BaAg2As4 (space group I4/mmm) | HSE06 | computed band gap: 0.00 eV
MoNbLiO6 (space group No. 146) | DD-r²SCANH with spin-orbit coupling | computed band gap: 4.57 eV
LiSrSb (space group P63/mmc) | HSE06 | computed band gap: 1.36 eV
PbAgF3 (space group No. 161) | HSE06 | computed band gap: 4.32 eV